Simulation summary

According to DFT (r2SCAN), the Ga2Ca3O6 (100) surface (I4/mmm, tetragonal) has a surface energy of 1.0 J/m2.
According to DFT (r2SCAN), the (012) surface of SiBCNH3Cl5 (P21/m) has a surface energy of 0.0 J/m2.
According to DFT (r2SCAN), the (0001) surface of Na2S (P63/mmc) (remark: may be polar) has a surface energy of 0.7 J/m2.
At the DFT (r2SCAN) level, the InPdDy (20-21) surface (P-62m, hexagonal) shows a surface energy of 1.2 J/m2.